DFT results

At the r²SCAN level, a sheet of ZrSnTe4 shows a work function of 5.38 eV. At the r²SCAN level, La3Sc (#44) (+2.4% uniaxial strain along [010]) shows a longest distance from Sc to its first shell of neighbours of 3.886 Å and a mean transverse strain of -0.657 %. According to PBEsol, In2GaAlO6 (R3) (+1.5% uniaxial strain along [11-20]) has a lattice constant a of 5.207 Å, a lattice constant c of 13.54 Å, a density of 6.550 g/cm³, a mean distance to the nearest neighbour of 1.960 Å, a shortest distance from O to its first shell of neighbours of 1.890 Å and a longest distance from O to its first shell of neighbours of 2.287 Å. According to HSE06@PBE, K2TaNbO6 (Pm) (-4.5% biaxial strain in the (001) plane) has a calculated band gap of 3.78 eV. Experimentally, unstrained KTa0.5Nb0.5O3 (alloy) has a band gap of 3.6 eV.